[r2SCAN] AgGaLaNi in R3m, no. 160, lattice parameters set to LaNiCuGa values: theoretical band gap E_g = 0.00 eV
[r2SCAN] Au2GeSnTe4 in Fmm2, no. 42: theoretical band gap E_g = 0.00 eV
[r2SCAN+SOC] CaGa4YZn2 in Amm2, no. 38, lattice parameters set to CaYAu2Ga4 values: theoretical band gap E_g = 0.00 eV
[HSE06] Na2SrSnBr6 in R3: theoretical band gap E_g = 4.24 eV
[HSE06] scheelite-type BaMoO4 in I41/a: theoretical band gap E_g = 5.60 eV [experimental value: optical gap = 4.3 eV (scheelite, powder, solid-state synthesis at 900 C, crystallite size 154 nm, UV-Vis absorption)]
[r2SCAN] ordered Ge2.5Si0.5N4 in F-43m, no. 216, (111) plane strained biaxially by -0.75%: theoretical band gap E_g = 2.52 eV
[evGW@r2SCAN] beta-O2Se in Pmc21, no. 26, (001) plane strained biaxially by -0.8%: theoretical band gap E_g = 6.43 eV
[PBEsol] Ag2HgS2Se2Sn in Fmm2, no. 42: theoretical band gap E_g = 0.00 eV
[r2SCAN] BiNa2O6Ta in R3, no. 146, (10-10) plane strained biaxially by -0.8%: theoretical band gap E_g = 1.83 eV
[HSEsol+SOC] niggliite (PtSn): theoretical band gap E_g = 0.00 eV [experimental value: band gap = 0 eV (B8_1, a metal, no gap)]
[mTASK] Cd4HgSeTe4 in R3m, no. 160: theoretical band gap E_g = 1.01 eV
[OFR2] Ti3Ag in Pm-3n: theoretical band gap E_g = 0.00 eV
[HSE06] Ni2PtY3 in P4/mmm, no. 123: theoretical band gap E_g = 0.00 eV
[HSE12s] Ti4PdAg3 in P4/mmm: theoretical band gap E_g = 0.00 eV
[HSE06] Ta4NbWC3 in P3m1: theoretical band gap E_g = 0.00 eV
[PBEsol] Ag2Cu2TiTe4 in I-42m: theoretical band gap E_g = 0.98 eV